| Crystal | Space group | Theory | Result |
|---|---|---|---|
| NPdTi$_2$ | R3m, #160 | DFT (r2SCAN) | net magnetization 0.047 T; spin polarisation at the Fermi level -19 % |
| Al$_9$Ca$_3$Cu$_2$ | Immm, #71 | DFT (r2SCAN) | formation enthalpy -0.28 eV atom⁻¹ |